| Compound | Space group | Functional | Result |
|---|---|---|---|
| FePd6Ti | No. 123 | r2SCAN | 11 component of the elastic stiffness tensor in Voigt notation 260 GPa; 12 component of the elastic stiffness tensor in Voigt notation 155 GPa; 13 component of the elastic stiffness tensor in Voigt notation 159 GPa; 33 component of the elastic stiffness tensor in Voigt notation 257 GPa; 44 component of the elastic stiffness tensor in Voigt notation 111 GPa; 66 component of the elastic stiffness tensor in Voigt notation 110 GPa |
| BaCuS3Sc | No. 63 | r2SCAN | 11 component of the elastic stiffness tensor in Voigt notation 135 GPa; 12 component of the elastic stiffness tensor in Voigt notation 41.6 GPa; 13 component of the elastic stiffness tensor in Voigt notation 27.6 GPa; 22 component of the elastic stiffness tensor in Voigt notation 103 GPa; 23 component of the elastic stiffness tensor in Voigt notation 36.2 GPa; 33 component of the elastic stiffness tensor in Voigt notation 139 GPa |
| GaN2Y3 | No. 194 | r2SCAN | 11 component of the elastic stiffness tensor in Voigt notation 217 GPa; 12 component of the elastic stiffness tensor in Voigt notation 67.1 GPa; 13 component of the elastic stiffness tensor in Voigt notation 60.7 GPa; 33 component of the elastic stiffness tensor in Voigt notation 207 GPa; 44 component of the elastic stiffness tensor in Voigt notation 73.3 GPa |
| ordered Hf0.5Ti0.5Cu2 | No. 65 | r2SCAN | 11 component of the elastic stiffness tensor in Voigt notation 284 GPa; 12 component of the elastic stiffness tensor in Voigt notation 117 GPa; 13 component of the elastic stiffness tensor in Voigt notation 39.9 GPa; 22 component of the elastic stiffness tensor in Voigt notation 222 GPa; 23 component of the elastic stiffness tensor in Voigt notation 116 GPa; 33 component of the elastic stiffness tensor in Voigt notation 284 GPa |
| ordered Hf0.5Ti0.5RhBi | No. 6 | r2SCAN | 11 component of the elastic stiffness tensor in Voigt notation 205 GPa; 12 component of the elastic stiffness tensor in Voigt notation 104 GPa; 13 component of the elastic stiffness tensor in Voigt notation 103 GPa; 22 component of the elastic stiffness tensor in Voigt notation 206 GPa; 23 component of the elastic stiffness tensor in Voigt notation 102 GPa; 33 component of the elastic stiffness tensor in Voigt notation 208 GPa |
| SrIr5Zn7 | Imm2 | r2SCAN | 44 component of the elastic stiffness tensor in Voigt notation 34.4 GPa; 55 component of the elastic stiffness tensor in Voigt notation 59.4 GPa; 66 component of the elastic stiffness tensor in Voigt notation 52.7 GPa |
| double perovskite Eu2HoO6Ta | - | r2SCAN | 46 component of the elastic stiffness tensor in Voigt notation 6.4 GPa |
| GeS2Sr2Te2 | No. 11 | r2SCAN+rVV10 | 11 component of the elastic stiffness tensor in Voigt notation 57.5 GPa; 12 component of the elastic stiffness tensor in Voigt notation 23.9 GPa; 13 component of the elastic stiffness tensor in Voigt notation 22.9 GPa; 22 component of the elastic stiffness tensor in Voigt notation 66.4 GPa; 23 component of the elastic stiffness tensor in Voigt notation 19.4 GPa; 33 component of the elastic stiffness tensor in Voigt notation 67.5 GPa |
| CdO (cadmium monoxide) | No. 136 | r2SCAN | 11 component of the elastic stiffness tensor in Voigt notation 89.0 GPa; 12 component of the elastic stiffness tensor in Voigt notation 82.4 GPa; 13 component of the elastic stiffness tensor in Voigt notation 102 GPa; 33 component of the elastic stiffness tensor in Voigt notation 164 GPa; 44 component of the elastic stiffness tensor in Voigt notation 15.1 GPa; 66 component of the elastic stiffness tensor in Voigt notation 27.0 GPa |
| La3Ni4Zn4 | Immm | r2SCAN | 44 component of the elastic stiffness tensor in Voigt notation 15.6 GPa; 55 component of the elastic stiffness tensor in Voigt notation 1.4 GPa; 66 component of the elastic stiffness tensor in Voigt notation 48.1 GPa |
| CuNNb3 | No. 63 | r2SCAN | 44 component of the elastic stiffness tensor in Voigt notation 62.7 GPa; 55 component of the elastic stiffness tensor in Voigt notation 106 GPa; 66 component of the elastic stiffness tensor in Voigt notation 139 GPa |
| AuMg4PtRh2 | No. 166 | r2SCAN | 11 component of the elastic stiffness tensor in Voigt notation 224 GPa; 12 component of the elastic stiffness tensor in Voigt notation 81.2 GPa; 13 component of the elastic stiffness tensor in Voigt notation 69.1 GPa; 33 component of the elastic stiffness tensor in Voigt notation 236 GPa; 44 component of the elastic stiffness tensor in Voigt notation 59.0 GPa; 14 component of the elastic stiffness tensor in Voigt notation -16.2 GPa |
| GaMnNi3 | No. 15 | r2SCAN | 46 component of the elastic stiffness tensor in Voigt notation -27.0 GPa |
| V6RuIr5 | Cmmm | r2SCAN | 44 component of the elastic stiffness tensor in Voigt notation 133 GPa; 55 component of the elastic stiffness tensor in Voigt notation 135 GPa; 66 component of the elastic stiffness tensor in Voigt notation 181 GPa |
| C2GdKO6 | No. 15 | r2SCAN | 46 component of the elastic stiffness tensor in Voigt notation 4.7 GPa |
| LaO6RuSrZn | No. 7 | r2SCAN | 46 component of the elastic stiffness tensor in Voigt notation -2.5 GPa |